transition-state theory on r2SCAN+rVV10 gives the reaction C-H* + RuO4 → C-(RuO4·H)* at a full inhibitor layer of butyltrihydroxysilane (bound by Si(nBu)(OH)3 → SiC4H11O3* + H*; 2.8 per nm²), less one molecule per cell, on methylated a-SiO2 slab modeling SiOCH, bearing 2.8 Si-CH3 groups and 1.4 OH groups per nm² (at a gas pressure of 10 Pa, in a 1.45 nm² simulation cell) (remark: not checked against measurements; one patch of a glass that a learned potential made; the slab may have a lower form; with estimated vibrations) an Arrhenius activation energy for reaction from the adsorbed state (250 °C) of 1.15 eV, a log10 of the attempt frequency for reaction from the adsorbed state in s⁻¹ at 250 °C of 10.6, a log10 of the surface reaction rate constant relative to the adsorbed state, k in s⁻¹, T = 250 °C of -0.5, a log10 of the reverse rate constant in s⁻¹ at 250 °C of -2.5 and a log10 γ (γ = reaction probability per collision) at 250 °C of -9.0.
transition-state theory on r2SCAN+rVV10 predicts that the reaction C5H7O2* + H2O → Hacac + OH* at a full inhibitor layer of acetylacetone (enol) (bound by Hacac + NH2* → C5H7O2* + NH3; 3.4 per nm²) on a-Si3N4 with 4.3 NH2/nm² and 4.3 NH/nm² (at a gas pressure of 10 Pa, in a 1.16 nm² simulation cell) (remark: this method missed its lab check on layers' densities and losses; a higher saddle may lie on the way; its edge-sharing tetrahedra may be unusually reactive; one patch of a glass that a learned potential made; the slab has a lower form) has an Arrhenius activation energy for reaction from the adsorbed state (250 °C) of 0.80 eV, a log10 of the attempt frequency for reaction from the adsorbed state in s⁻¹ at 250 °C of 10.8, a log10 of the surface reaction rate constant relative to the adsorbed state, k in s⁻¹, T = 250 °C of 3.1, a log10 of the reverse rate constant in s⁻¹ at 250 °C of -1.8 and a log10 γ (γ = reaction probability per collision) at 250 °C of -9.4.